Computed values

We ran r²SCAN-D4//ωB97X-D3(BJ) on the gas-phase ligand exchange BBr3 + SiCl(CH3)3 → BBr2Cl + SiBr(CH3)3 (remark: not checked against measurements) and found that its molar reaction enthalpy Δ_rH at T = 298 K is -7.0 kJ mol⁻¹.

We ran r²SCAN-D4//ωB97X-D3(BJ) on the gas-phase reaction CpTa(CO)4 + CH3OH → Ta(CH3O)(CO)4 + C5H6 (remark: the same calculation in ωB97M-V missed its lab check on transition metals' reaction enthalpies) and found that its molar reaction enthalpy Δ_rH at T = 298 K is 94.3 kJ mol⁻¹.

We ran PW6B95-D3(BJ)//ωB97X-D3(BJ) on the gas-phase conversion of VOCl3 to VO(CH3O)Cl2 via protonolysis by CH3OH with release of HCl (remark: the same calculation in ωB97M-V missed its lab check on transition metals' reaction enthalpies) and found that its molar reaction enthalpy Δ_rH at T = 298 K is -20.1 kJ mol⁻¹.

When the gas-phase conversion of MoOCl3F to MoOCl2F2 via protonolysis by HF with release of HCl is calculated with PBE0-D3(BJ)//ωB97X-D3(BJ) (remark: the same calculation in ωB97M-V missed its lab check on transition metals' reaction enthalpies), the molar reaction enthalpy Δ_rH at T = 298 K is -11.6 kJ mol⁻¹.

When the gas-phase ligand-exchange reaction HfF4 + In(CH3)3 → Hf(CH3)F3 + In(CH3)2F is calculated with PBE0-D3(BJ)//ωB97X-D3(BJ) (remark: not checked against measurements), the molar reaction enthalpy Δ_rH at T = 298 K is 91.0 kJ mol⁻¹.

We ran r²SCAN-D4//ωB97X-D3(BJ) on the protonolysis reaction RhF6 + (CH3)3CNH2 → Rh((CH3)3CNH)F5 + HF in the gas phase (remark: the same calculation in ωB97M-V missed its lab check on transition metals' reaction enthalpies; a species has a lower, rearranged form; a species is a high-lying quartet, not what would really form) and found that its molar reaction enthalpy Δ_rH at T = 298 K is -138.5 kJ mol⁻¹.

We ran ωB97M-V//ωB97X-D3(BJ) on the gas-phase reaction Al(CH3CH(CH3)O)(CH3)2 + Si(NH2)(OSiH3)3 → Al(NHSi(OSiH3)3)(CH3)2 + CH3CH(CH3)OH (second reactant: a molecular model of an amino group on oxide; surface modeled: silicon oxynitride) (remark: not checked against measurements; the pair has a much lower bound form, so the molecule may stay on the site instead; the new group bends back onto the metal, which a surface may not allow) and found that its molar reaction enthalpy Δ_rH at T = 298 K is 14.9 kJ mol⁻¹, its Gibbs free energy of reaction at 100 °C and 1 bar is 30.0 kJ mol⁻¹, its Gibbs free energy of reaction at 200 °C and 1 bar is 33.1 kJ mol⁻¹, its Gibbs free energy of reaction at 300 °C and 1 bar is 36.0 kJ mol⁻¹ and its Gibbs free energy of reaction at 400 °C and 1 bar is 38.8 kJ mol⁻¹.

When the gas-phase conversion of SiI2(OCH3)2 to SiI3OCH3 via protonolysis by HI with release of CH3OH is calculated with r²SCAN-D4//ωB97X-D3(BJ), the molar reaction enthalpy Δ_rH at T = 298 K is 46.3 kJ mol⁻¹.

We ran PBE0-D3(BJ)//ωB97X-D3(BJ) on the gas-phase abstraction CoH(PF3)4 + Cl → Co(PF3)4 + HCl (remark: the same calculation in ωB97M-V missed its lab check on transition metals' reaction enthalpies) and found that its molar reaction enthalpy Δ_rH at T = 298 K is -150.2 kJ mol⁻¹.

We ran r²SCAN-D4//ωB97X-D3(BJ) on the gas-phase protolysis IrF6 + CH3SH → Ir(CH3S)F5 + HF (remark: the same calculation in ωB97M-V missed its lab check on transition metals' reaction enthalpies; spin-contaminated; a ground state's spin is unsure; strong spin-orbit coupling is left out) and found that its molar reaction enthalpy Δ_rH at T = 298 K is -80.1 kJ mol⁻¹.

When the gas-phase protolysis Ta((CH3)3CN)(N(CH3)2)3 + (CH3)3CNH2 → Ta((CH3)3CNH)((CH3)3CN)(N(CH3)2)2 + HN(CH3)2 is calculated with PW6B95-D3(BJ)//ωB97X-D3(BJ) (remark: the same calculation in ωB97M-V missed its lab check on transition metals' reaction enthalpies), the molar reaction enthalpy Δ_rH at T = 298 K is -2.8 kJ mol⁻¹.

We ran r²SCAN-D4//ωB97X-D3(BJ) on gas-phase SnCl2 + CH3C(O)OH ⟶ Sn(CH3C(O)O)Cl + HCl and found that its molar reaction enthalpy Δ_rH at T = 298 K is -9.1 kJ mol⁻¹.

When gas-phase Sc(N(CH3)2)3 + HCOOH → Sc(N(CH3)2)2(HCOO) + HN(CH3)2 is calculated with r²SCAN-D4//ωB97X-D3(BJ) (remark: the same calculation in ωB97M-V missed its lab check on transition metals' reaction enthalpies), the molar reaction enthalpy Δ_rH at T = 298 K is -163.0 kJ mol⁻¹.

When the gas-phase conversion of InCl3 to In(PH2)Cl2 via protonolysis by PH3 with release of HCl is calculated with CCSD(T)//ωB97X-D3(BJ), the molar reaction enthalpy Δ_rH at T = 298 K is 36.8 kJ mol⁻¹.

When the gas-phase conversion of SiF4 to SiF3OC(CH3)(O) via protonolysis by CH3C(O)OH with release of HF is calculated with ωB97M-V//ωB97X-D3(BJ), the molar reaction enthalpy Δ_rH at T = 298 K is 48.9 kJ mol⁻¹, the Gibbs free energy of reaction at 100 °C and 1 bar is 52.7 kJ mol⁻¹, the Gibbs free energy of reaction at 200 °C and 1 bar is 53.9 kJ mol⁻¹, the Gibbs free energy of reaction at 300 °C and 1 bar is 55.0 kJ mol⁻¹ and the Gibbs free energy of reaction at 400 °C and 1 bar is 56.1 kJ mol⁻¹.

When the gas-phase protolysis SiCl(CH3)3 + CH3C(O)OH → SiCl(CH3)2(OC(CH3)(O)) + CH4 is calculated with PW6B95-D3(BJ)//ωB97X-D3(BJ), the molar reaction enthalpy Δ_rH at T = 298 K is -101.2 kJ mol⁻¹.